First-principles data

[GGA-PBEsol] α-cristobalite SiO2(101) with 4.9 single silanols per nm², band of the C-H stretch of CH bonded to two C and Ru (5 modes per cell) at the reacting site before the step O-Ru(C5H5)* + H2O → O-Ru(OH)* + CpH (earlier: RuCp2 binds at O-H and loses Cp as CpH), 1.6 nm² cell (remark: not checked against measurements; rough, from few k-points): sum of the two in-plane components of the infrared intensity per cell = 14 km/mol
[rev-vdW-DF2] amorphous InGaZnO4 with 6.9 OH per nm², band of the rock of CH3 bonded to Ga (the higher in wavenumber of 2 such; 2 modes per cell) at the reacting site before the step O-GaMe2* + H2O → O-GaMe(OH)* + CH4 (earlier: GaMe3 binds at O-H and loses Me as CH4), 1.2 nm² cell (remark: not checked against measurements; one small patch, and a learned potential made the glass): per-cell infrared absorption intensity for light polarized normal to the surface = 26 km/mol